tetragonal rutile tin dioxide, substitutional calcium on the tin site (Ca(Sn)), charge +1, spin 3/2, about Cs symmetry, nucleus: O with 2 Sn at 2.13 to 2.14 Å and 1 Ca at 2.32 Å, with the most spin, mean of 3 alike; PBEsol on HSE06 geometries (remark: the ground state is unsure; not a gapped ground state in this method); isotropic hyperfine parameter a for ¹⁷O: -6.37 MHz; ¹⁷O anisotropic hfi parameter (A∥ − a)/2: -26.7 MHz; ¹⁷O NQCC: -6.49 MHz; site spin magnetisation (Voronoi-cell integration): 0.556 electrons
the aqueous cleavage of the Si-H bond of SiH-H on an edge of a ten-atom cage cut from silicon and capped with H, as on a (100) face (a cluster model of silicon) by HF2⁻, 3 further explicit waters, etchant at 1 mol/L, associative path; r2SCAN-D4/SMD//B3LYP-D4 (remark: this method missed its lab check); ΔG‡(TS1) relative to separated reactants (Si–F formation + 2 H transfers, 25 °C): 63.7 kJ mol⁻¹
monoclinic ZrO2(010) between TiN(001) electrodes with 5.5 more O per nm², added O atom (bonded to 1 Ti at 1.75 Å and 2 Zr at 2.30 to 2.38 Å; 2.5 Å into the monoclinic ZrO2(010) from the electrode's outer plane) at interstitial O (2.5 Å into the monoclinic ZrO2(010) from the electrode's outer plane) in a stack; PBEsol ΔSCF on r2SCAN geometries (remark: atoms' shifts narrowly missed their lab check; one small model of the interface; includes a wider rearrangement of the stack; atoms move off their sites; the oxide's binding energies are probably too high); O 1s core-electron binding energy (CEBE) from the Fermi level, with one-line calibration to experiment: 529.83 eV
α-cristobalite SiO2(101) with 4.9 single silanols per nm², band of the Si-O stretch of OH bonded to Si and Zn (one mode per cell) at the reacting site before the step Zn-O-H* + Hf(NMe2)4 → Zn-O-Hf(NMe2)3* + HNMe2 (earlier: ZnMe2 binds at O-H and loses Me as CH4, then H2O replaces the grafted group's Me with OH, releasing CH4), 1.6 nm² cell; r2SCAN+rVV10 (remark: such values missed their lab check in r2SCAN+rVV10); ν̃_harm: 865 cm⁻¹; harmonic frequency of the deuterated isotopologue (D replacing H): 860 cm⁻¹